DFT results

[BLYP] MgSn5O6 [P3m1, no. 156] (remark: doubtful): conduction-band effective mass = 0.73 m0